First-principles data

## Cs2CdZn2O4 [C2/m]
r2SCAN meta-GGA results
ΔEf: -1.42 eV atom⁻¹

## Cd2SiO4 [Pbam]
HSE06 hybrid DFT results
ΔEf: -1.70 eV atom⁻¹